WCu3Al4 (Cmmm) was studied in r²SCAN+SOC, where its E_form equals -0.15 eV per atom. Within DFT-PBEsol, HfTaNiSi3 (Amm2, No. 38) is found to have an E_form of -0.52 eV per atom. Within DFT-HSE06, NbCo3Al2 (P4/mmm, No. 123) is found to have an E_form of -0.24 eV per atom. Within AM05, ordered PbSi1.5Ge2.5 (R3m, No. 160) (remark: doubtful: it includes the strain energy of another functional's geometry) is found to have an E_form of 0.22 eV per atom. SrAgIn (C2/m, No. 12) was studied in DFT-r2SCAN, where its E_form equals -0.43 eV per atom. Within DFT-r2SCAN, CsNaHgF6 (P312, No. 149) is found to have an E_form of -1.89 eV per atom. MnLi5 (Cmmm, No. 65) was studied in DFT-HSE06 (remark: not the ground state; doubtful: it relaxed to a cell whose proportions differ from the given one's by over 8%), where its E_form equals 0.08 eV per atom. CdZn2S3 (Imm2, No. 44) was studied in DFT-PBEsol, where its E_form equals -0.75 eV per atom. CuAgGa4As2Te4 (C222, No. 21) was studied in DFT-HSE06, where its E_form equals -0.40 eV per atom. Within LAK, InGa2Sn (Fm-3m, No. 225) is found to have an E_form of 0.23 eV per atom. Ga5N3Sb2 (R3m, No. 160) was studied in PET-OMat-S (machine-learned potential), where its E_form equals -0.16 eV per atom. Within DFT-PBEsol, K2TlGaSe6 (Cm, No. 8) is found to have an E_form of -0.47 eV per atom. VP2 (C2/m) was studied in DFT-r2SCAN, where its E_form equals -0.65 eV per atom. Within TM, ordered Mg0.8Cd0.2S (R3m, No. 160) is found to have an E_form of -1.30 eV per atom. Within DFT-r2SCAN, Hg6S2TeSe3 (P1) is found to have an E_form of -0.23 eV per atom. Within DFT-PBEsol, Ca2Zn3Se4Te (R3m, No. 160) is found to have an E_form of -0.91 eV per atom. TiMoP (Pmmn, No. 59) was studied in MS-B86bl (remark: doubtful: it includes the strain energy of another functional's geometry), where its E_form equals -0.72 eV per atom. AuGa (Pnma) was studied in DFT-HSE06 (remark: doubtful: it relaxed to a cell whose proportions differ from the given one's by over 8%), where its E_form equals -0.23 eV per atom. Within rSCAN, Nb4B2SnAs (P-6m2, No. 187) (remark: doubtful: it includes the strain energy of another functional's geometry) is found to have an E_form of -0.64 eV per atom. Within DFT-r2SCAN, ZnGa2Te2Se2 (C2, No. 5) is found to have an E_form of -0.60 eV per atom. Within LAK, NaCO3 (R-3c, No. 167) (remark: doubtful: it includes the strain energy of another functional's geometry) is found to have an E_form of -1.45 eV per atom. Within optB88-vdW, Zr2FeZn (P4/mmm, No. 123) (remark: doubtful: it includes the strain energy of another functional's geometry) is found to have an E_form of -0.26 eV per atom. ordered Ge1.5Sn1.5C (Cm, No. 8) was studied in DFT-HSE06, where its E_form equals 0.63 eV per atom. In the lab, SrO (NaCl type, Fm-3m) shows a formation enthalpy of -592 kJ/mol (298 K). Within MACE-MPA-0 (machine-learned potential), SrO (P63/mmc) (started as wurtzite) is found to have an E_form of -2.81 eV per atom.